DFT results

Crystal; Symmetry; System; Method; Remark; Result
Ga3NAs2; I-4m2; -; PBE; -; "ρ_calc 5.385 g/cm³; average nearest-neighbor distance 2.278 Å; lattice constant a 3.803 Å; c-axis length 15.90 Å; average distance from the Ga site to the atoms in its nearest-neighbour shell 2.278 Å"
tetragonal BiLiO2; P4mm, #99; (100) in-plane biaxial strain of +1.5%; GW (G0W0@PBE); -; calculated E_gap 2.1 eV
trigonal Bi7AsS4; P3m1, #156; -; WC; doubtful: it includes the strain energy of another functional's geometry; formation enthalpy -0.2 eV/atom
tetragonal CrZr2HfN4; P4mm, #99; -; PBE; not the ground state; V/N 11 Å³/atom